{"compound": "monoclinic intermetallic Pd6Ni2AgSn3", "space_group": "C2/m, No. 12", "method": "DFT (PBEsol)", "E_mix (ref. Pd2NiSn and Pd2AgSn, both P4/mmm) [meV/atom]": 3.738}